DFT results

orthorhombic K3SbS4 by HSEsol (remark: the highest of several in any direction) => ωLO(Γ) 404 cm-1
T′-CuNd2O4 [I4/mmm] by r2SCAN (remark: the highest of several in any direction; with HSE06's ε∞) => ωLO(Γ) 623 cm-1
NaCl-type InTe by BLYP (remark: the same as its TO mode, since it is a metal in this method) => ωLO(Γ) 51.6 cm-1
Mn3O4 [I41/amd] by PBE (remark: the highest of several in any direction) => ωLO(Γ) 614 cm-1
Li2GeO3 [Cmc21] by revPBE+D3 (remark: the highest of several in any direction) => ωLO(Γ) 876 cm-1
Ta3N5 [Cmcm] by revPBE (remark: the highest of several in any direction) => ωLO(Γ) 907 cm-1
NaCl-type TmTe, 4f electrons treated as valence by revPBE (remark: the same as its TO mode, since it is a metal in this method) => ωLO(Γ) 111 cm-1 [expt.: zone-centre LO phonon = 146 cm⁻¹ (IR reflectivity)]
pyrochlore Y2Ti2O7 [Fd-3m] by RPBE (remark: the highest of several) => ωLO(Γ) 679 cm-1
tetragonal BiOI [P4/nmm] by revPBE+D3 (remark: the highest of several in any direction) => ωLO(Γ) 479 cm-1
SnCs2I6 double perovskite by B3LYP (remark: the highest of several) => ωLO(Γ) 162 cm-1
yttrium aluminum garnet (Al5Y3O12) by r2SCAN+D3 (remark: the highest of several) => ωLO(Γ) 864 cm-1
CuAs2O4 [P42/mbc] by PBEsol (remark: the highest of several in any direction) => ωLO(Γ) 735 cm-1